Formula & Symmetry & Case & Method & Calculated bandgap energy [eV] \\
\hline
LiOH & P4/nmm & sheet, 1 layer & HSE06@PBE & 5.60 \\